First-principles data

Q: What does PET-OMAD-S+D3(BJ) (machine-learned potential) give for BiAlSb2S6 (R3m, no. 160)?
A: The volume is 21.2 Å³ per atom.